DFT results

DFT (LDA) predicts that a (001)-oriented rock-salt MgO/BeO superlattice (7:1 cation layers per repeat, no external stress) (remark: not checked against measurements) has an energy with respect to 0.875 rock-salt MgO + 0.125 wurtzite BeO of 150.4 meV per formula unit.